[optB88-vdW//rev-vdW-DF2] reaction Ru(C2H5)Cp(CO)2* → Ru(C2H4)Cp(CO)2* + H* on Ru(0001) precovered with 7.5 H per nm², 1.59 nm² cell (remark: the same calculation in rev-vdW-DF2 missed its lab check on clean surfaces' barriers): activation energy (Ea) relative to the adsorbed reactant state = 0.78 eV, transition-state energy referenced to the vapor-phase reactant = -1.66 eV, ETS(covered) − ETS(clean), both relative to the gas phase = 0.22 eV
[optB88-vdW//rev-vdW-DF2] surface reaction CCHCHC_ads → CCHCC_ads + H_ads on single-crystal Mo(110) (remark: the same calculation in rev-vdW-DF2 missed its lab check): activation energy (Ea) relative to the adsorbed reactant state = 1.04 eV
[r2SCAN+rVV10//rev-vdW-DF2] reaction Zn(Me-amd)* → Zn* + Me-amd* on Rh(111), Me-amd: N,N'-dimethylacetamidinate (remark: the same calculation in rev-vdW-DF2 missed its lab check; the slab's lower magnetic state isn't used): activation energy (Ea) relative to the adsorbed reactant state = 0.07 eV
[r2SCAN+rVV10//rev-vdW-DF2] *SiH2OC(CF3)(CHC(CF3)(O)) dissociation to *hfac + *SiH2 on Ir(111), hfac: hexafluoroacetylacetonate (remark: the same calculation in rev-vdW-DF2 missed its lab check; a pose with a barely broken bond is lower; further bonds break past the saddle): activation energy (Ea) relative to the adsorbed reactant state = 0.74 eV